Calculated properties

At the r2SCAN level, Mn3Fe6CoNi5 (Cm) (remark: doubtful) shows a mixing energy relative to MnFe2Co2 and MnFe2Ni2 in the R-3m structure of 3.075 meV/atom.